Simulation summary

According to PBEsol, neutral antisite Mo on the Co sublattice (next to 6 Co, 1 Mo, 2 Ni and 3 Ti) in Ni3Co6MoTi2 in R3m (36-site supercell) has a density of states N(E) averaged over approximately EF ± 0.4 eV of 1.010 states/eV per atom.
At the HSE06 level, a neutral O vacancy defect (6-fold site) in GaBa3O5 in I4/mcm (36-site supercell) shows a density of states N(E) averaged over approximately EF ± 0.4 eV of 0.449 states/eV per atom.
According to r2SCAN, Zn2La3Sr (101) in P4/mmm (film thickness 7.2 Å) (remark: doubtful) has a density of states N(E) averaged over approximately EF ± 0.2 eV of 1.334 states/eV per atom.
At the HSE06 level, Sc2CuSe in Cmcm shows a density of states N(E) averaged over approximately EF ± 0.2 eV of 0.417 states/eV per atom.
At the rev-vdW-DF2 level, an atomically thin sheet of Po3Bi2 in R-3m (3-layer) shows a valence band maximum below the vacuum level of 4.94 eV.
According to PBEsol, the (100) surface of MnPdP in P4/nmm (5.4 Å film) has a density of states N(E) averaged over approximately EF ± 0.2 eV of 0.753 states/eV per atom, a spin polarisation near the Fermi level of 14.44 % and a largest local spin magnetic moment μ_spin of 2.811 μ_B.
According to HSE06, SnZnTi2 in P4/mmm has a density of states N(E) averaged over approximately EF ± 0.4 eV of 0.515 states/eV per atom.
At the r2SCAN level, SnPt2Y2 (100) in P4/mbm (film thickness 3.8 Å) shows a mean NN distance of 2.736 Å, a vertical distance between the film's topmost and bottommost nuclei of 2.137 Å and a shortest nearest-neighbor distance of 2.713 Å.